The (100) facet of B1 calcium monotelluride was studied in r2SCAN+rVV10, where its surface formation energy equals 0.46 J/m2.
The (001) facet of MoSi2-type Ti₂Zn was studied in r2SCAN meta-GGA, where its surface formation energy equals 1.79 J/m2.